Relaxed structures from a DFT study of the reaction O-GaEt2* + OH → O-GaEt(CH2CH2)* + H2O (hydrogen abstraction by a radical; following O-H* + GaEt3 → O-GaEt2* + C2H6; the grafted Ga is bonded to one O and one OH of the surface) on α-cristobalite SiO2(101) with 4.9 single silanols per nm²

They can include metastable forms, forms that only their symmetry keeps from distorting, and reference structures, such as a clean host or a free molecule. Many lattices were held, and may come from another functional. Learned potentials proposed many of the starting structures, and made any amorphous part.

A slab (4 C, 1 Ga, 26 H, 65 O and 32 Si atoms, net moment 1 μB), relaxed in r2SCAN+rVV10 with the first 40 atoms held:
128
Lattice="12.8567 0 0 -2.0524 12.6918 0 0 0 25" pbc="T T F"
H 7.08 2.814 6
H 3.353 5.987 6
H -0.375 9.16 6
H 8.755 12.333 6
H 1.73 0.184 6.474
H 10.859 3.357 6.474
H 7.132 6.53 6.474
H 3.405 9.703 6.474
O 5.86 1.102 7.332
O 2.133 4.275 7.332
O 11.262 7.448 7.332
O 7.535 10.621 7.332
Si 6.589 2.542 7.355
Si 2.862 5.715 7.355
Si -0.866 8.888 7.355
Si 8.264 12.061 7.355
Si 2.254 0.294 7.843
O 9.266 0.518 7.774
Si 11.383 3.467 7.843
O 5.539 3.691 7.774
Si 7.656 6.64 7.843
O 1.812 6.864 7.774
Si 3.929 9.813 7.843
O 10.942 10.037 7.774
O 0 2.816 7.898
O 9.129 5.989 7.898
O 5.402 9.162 7.898
O 1.675 12.335 7.898
Si 5.232 0.017 8.345
O 2.383 1.84 8.29
Si 1.505 3.19 8.345
O 11.512 5.013 8.29
Si 10.634 6.363 8.345
O 7.785 8.186 8.29
Si 6.907 9.536 8.345
O 4.058 11.358 8.29
O 7.806 2.577 8.414
O 4.078 5.75 8.414
O 0.351 8.923 8.414
O 9.48 12.096 8.414
Si 9.103 1.717 8.856
O 10.408 2.671 8.869
Si 5.379 4.892 8.858
O 6.681 5.848 8.866
Si 1.653 8.07 8.855
O 2.958 9.02 8.864
Si 10.779 11.236 8.853
O -0.777 12.195 8.865
O 5.277 0.669 9.816
O 1.482 3.815 9.837
O 10.647 7 9.824
O 6.959 10.191 9.814
O 10.578 10.64 10.34
O 8.886 1.139 10.353
O 5.189 4.34 10.369
O 1.474 7.538 10.371
Si 4.548 0.422 11.228
O 5.498 8.49 11.182
Si 6.267 9.916 11.232
O 1.679 11.721 11.159
O 0.011 2.221 11.334
Si 0.828 3.622 11.303
O 9.201 5.322 11.25
Si 9.976 6.749 11.265
O 3.568 1.661 11.537
O 5.214 11.105 11.538
O -0.14 4.869 11.644
O 8.941 7.953 11.585
Si 9.355 1.325 11.894
Si 5.64 4.538 11.915
Si 1.925 7.803 11.906
Si 11.05 10.871 11.874
O 10.819 0.704 12.13
O -0.335 10.269 12.133
O 7.117 3.949 12.175
O 3.396 7.191 12.186
O -1.702 12.444 12.212
O 9.456 2.885 12.292
O 5.735 6.104 12.314
O 2.052 9.366 12.291
O 5.706 0.397 12.373
Si 12.357 1.113 12.411
O 2.018 3.621 12.401
Si 8.675 4.294 12.397
O 11.123 6.794 12.396
Si 4.957 7.511 12.365
O 7.401 9.953 12.384
Si 1.194 10.747 12.383
Si 3.325 2.731 12.734
Si 8.728 9.083 12.728
Si 4.972 12.222 12.677
O 8.295 0.511 12.83
Si -0.376 5.995 12.796
O 9.995 10.08 12.823
O 4.595 3.732 12.852
O 0.865 7.039 12.856
O 1.457 11.543 13.749
O 5.248 8.286 13.785
O 12.501 1.671 13.923
O 8.931 4.983 13.854
H 3.175 0.958 14.073
O 3.018 1.917 14.108
H 6.164 8.22 14.103
O 8.361 8.357 14.145
H 4.941 10.441 14.051
O 4.625 11.365 14.067
H 0.527 1.92 14.222
H 9.833 4.913 14.2
O -0.65 5.333 14.237
H 8.733 7.479 14.293
H 5.707 1.603 14.789
H 3.042 8.799 14.797
H 0.009 5.509 14.954
H 0.533 8.92 15.094
Ga 2.676 11.293 15.146
C 2.632 9.345 15.649
H 6.945 0.807 15.764
C 5.936 1.228 15.79
C 1.23 9.036 15.92
O 1.189 6.014 16.049
H 1.254 6.994 16.023
C 4.906 0.202 16.266
H 3.914 0.663 16.332
H 5.962 2.098 16.454
H 3.285 9.215 16.516
H 0.792 9.272 16.886
H 1.052 5.799 16.977
H 3.101 12.551 17.278

A slab (4 C, 1 Ga, 24 H, 64 O and 32 Si atoms, net moment 1 μB), relaxed in r2SCAN+rVV10 with the first 40 atoms held:
125
Lattice="12.8567 0 0 -2.0524 12.6918 0 0 0 25" pbc="T T F"
H 7.08 2.814 6
H 3.353 5.987 6
H -0.375 9.16 6
H 8.755 12.333 6
H 1.73 0.184 6.474
H 10.859 3.357 6.474
H 7.132 6.53 6.474
H 3.405 9.703 6.474
O 5.86 1.102 7.332
O 2.133 4.275 7.332
O 11.262 7.448 7.332
O 7.535 10.621 7.332
Si 6.589 2.542 7.355
Si 2.862 5.715 7.355
Si -0.866 8.888 7.355
Si 8.264 12.061 7.355
Si 2.254 0.295 7.843
O 9.267 0.518 7.774
Si 11.383 3.467 7.843
O 5.539 3.691 7.774
Si 7.656 6.64 7.843
O 1.812 6.864 7.774
Si 3.929 9.813 7.843
O 10.941 10.037 7.774
O 0 2.816 7.898
O 9.129 5.989 7.898
O 5.402 9.162 7.898
O 1.675 12.335 7.898
Si 5.232 0.017 8.345
O 2.383 1.84 8.29
Si 1.505 3.19 8.345
O 11.512 5.013 8.29
Si 10.634 6.363 8.345
O 7.785 8.186 8.29
Si 6.907 9.536 8.345
O 4.058 11.358 8.29
O 7.806 2.577 8.414
O 4.078 5.75 8.414
O 0.351 8.923 8.414
O 9.481 12.096 8.414
Si 9.104 1.717 8.857
O 10.407 2.673 8.867
Si 5.377 4.892 8.858
O 6.682 5.846 8.866
Si 1.652 8.07 8.859
O 2.959 9.018 8.864
Si 10.78 11.238 8.854
O -0.776 12.195 8.864
O 5.267 0.665 9.816
O 1.514 3.828 9.826
O 10.643 6.99 9.831
O 6.948 10.185 9.816
O 8.9 1.146 10.36
O 5.174 4.337 10.365
O 1.457 7.546 10.377
O 10.578 10.664 10.351
Si 4.545 0.403 11.229
O 0.004 2.198 11.238
O 5.474 8.492 11.186
Si 6.247 9.918 11.234
O 1.693 11.691 11.169
Si 0.823 3.599 11.261
O 9.174 5.331 11.256
Si 9.96 6.751 11.268
O 3.547 1.636 11.529
O 5.206 11.114 11.54
O -0.165 4.834 11.586
O 8.941 7.966 11.588
Si 9.341 1.34 11.908
Si 5.606 4.533 11.916
Si 1.894 7.785 11.924
Si 11.04 10.887 11.891
O 10.819 0.758 12.174
O 7.084 3.948 12.181
O 3.37 7.181 12.186
O -0.348 10.292 12.156
O 9.427 2.902 12.307
O 5.702 6.098 12.316
O 2.005 9.34 12.341
O -1.717 12.459 12.252
O 5.706 0.403 12.365
Si 12.369 1.148 12.382
O 1.977 3.593 12.395
Si 8.637 4.306 12.404
O 11.111 6.785 12.406
Si 4.93 7.511 12.367
O 7.385 9.953 12.383
Si 1.189 10.748 12.414
Si 3.293 2.705 12.721
Si -0.406 5.942 12.748
Si 8.713 9.092 12.733
Si 4.962 12.223 12.693
O 8.294 0.506 12.835
O 4.554 3.719 12.841
O 0.842 6.965 12.846
O 9.976 10.095 12.827
O -0.234 1.833 13.841
O 5.219 8.287 13.784
O 1.461 11.573 13.76
O 8.883 5.006 13.858
H 4.888 10.404 14.023
H 3.191 0.945 14.083
O 2.948 1.889 14.086
H 6.13 8.22 14.115
O 8.346 8.367 14.148
O 4.615 11.341 14.064
H 0.68 1.782 14.161
H 9.793 4.965 14.188
O -0.737 5.198 14.159
H -0.368 4.317 14.297
H 8.717 7.492 14.311
H 5.606 2.042 14.797
H 0.641 9.043 14.949
H 3.172 8.839 15.038
Ga 2.696 11.335 15.174
H 7.046 1.13 15.526
C 5.973 1.272 15.463
C 2.629 9.458 15.759
C 1.184 8.969 15.896
C 5.055 0.36 16.151
H 1.144 7.92 16.206
H 4.073 0.811 16.326
H 0.622 9.549 16.634
H 3.161 9.361 16.712
H 5.451 0.027 17.118

A slab (4 C, 1 Ga, 24 H, 64 O and 32 Si atoms, net moment 1 μB), relaxed in r2SCAN+rVV10 with the first 40 atoms held:
125
Lattice="12.8567 0 0 -2.0524 12.6918 0 0 0 25" pbc="T T F"
H 7.08 2.814 6
H 3.353 5.987 6
H -0.375 9.16 6
H 8.755 12.333 6
H 1.73 0.184 6.474
H 10.859 3.357 6.474
H 7.132 6.53 6.474
H 3.405 9.703 6.474
O 5.86 1.102 7.332
O 2.133 4.275 7.332
O 11.262 7.448 7.332
O 7.535 10.621 7.332
Si 6.589 2.542 7.355
Si 2.862 5.715 7.355
Si -0.866 8.888 7.355
Si 8.264 12.061 7.355
Si 2.254 0.294 7.843
O 9.266 0.518 7.774
Si 11.383 3.467 7.843
O 5.539 3.691 7.774
Si 7.656 6.64 7.843
O 1.812 6.864 7.774
Si 3.929 9.813 7.843
O 10.942 10.037 7.774
O 0 2.816 7.898
O 9.129 5.989 7.898
O 5.402 9.162 7.898
O 1.675 12.335 7.898
Si 5.232 0.017 8.345
O 2.383 1.84 8.29
Si 1.505 3.19 8.345
O 11.512 5.013 8.29
Si 10.634 6.363 8.345
O 7.785 8.186 8.29
Si 6.907 9.536 8.345
O 4.058 11.358 8.29
O 7.806 2.577 8.414
O 4.078 5.75 8.414
O 0.351 8.923 8.414
O 9.48 12.096 8.414
Si 9.105 1.718 8.856
O 10.408 2.674 8.867
Si 5.377 4.892 8.858
O 6.681 5.846 8.867
Si 1.652 8.07 8.858
O 2.959 9.019 8.864
Si 10.779 11.238 8.854
O -0.776 12.195 8.865
O 5.271 0.665 9.817
O 1.509 3.829 9.827
O 10.643 6.997 9.828
O 6.944 10.184 9.818
O 10.573 10.659 10.348
O 8.906 1.147 10.359
O 5.175 4.339 10.366
O 1.461 7.542 10.376
Si 4.545 0.412 11.23
O 5.469 8.501 11.201
Si 6.245 9.925 11.238
O 1.691 11.702 11.169
O 0.001 2.21 11.253
Si 0.822 3.609 11.266
O 9.165 5.346 11.251
Si 9.954 6.764 11.264
O 3.549 1.647 11.526
O 5.206 11.126 11.542
O -0.161 4.848 11.594
O 8.937 7.98 11.582
Si 9.348 1.355 11.906
Si 5.609 4.539 11.916
Si 1.896 7.789 11.921
Si 11.039 10.887 11.885
O -0.35 10.289 12.144
O 10.82 0.764 12.185
O 7.087 3.954 12.181
O 3.368 7.184 12.196
O -1.715 12.461 12.235
O 9.437 2.919 12.292
O 5.703 6.104 12.316
O 2.009 9.347 12.326
O 5.703 0.416 12.373
Si 12.372 1.148 12.389
O 1.981 3.604 12.396
Si 8.639 4.318 12.399
O 11.104 6.798 12.401
Si 4.928 7.515 12.381
O 7.384 9.965 12.387
Si 1.185 10.749 12.405
Si 3.296 2.715 12.72
Si -0.411 5.961 12.749
Si 8.711 9.102 12.733
Si 4.968 12.24 12.688
O 8.289 0.535 12.831
O 4.559 3.725 12.844
O 0.837 6.984 12.847
O 9.976 10.103 12.828
O 5.215 8.278 13.803
O 1.449 11.567 13.755
O -0.224 1.809 13.856
O 8.889 5.015 13.853
H 3.185 0.949 14.079
O 2.953 1.896 14.084
H 6.128 8.214 14.127
O 8.345 8.372 14.145
H 4.931 10.475 14.083
O 4.632 11.402 14.083
H 0.695 1.77 14.164
H 9.798 4.97 14.184
O -0.757 5.234 14.165
H 8.723 7.499 14.309
H -0.319 4.4 14.367
H 5.678 1.642 14.762
H 2.916 8.796 14.895
Ga 2.64 11.321 15.195
H 0.442 8.984 15.327
C 2.583 9.404 15.739
H 6.902 0.86 15.763
C 5.894 1.285 15.773
C 1.178 9.201 16.093
C 4.858 0.27 16.26
H 3.868 0.735 16.315
H 5.919 2.167 16.421
H 3.269 9.267 16.579
H 0.813 9.419 17.09
H 3.046 12.642 17.281
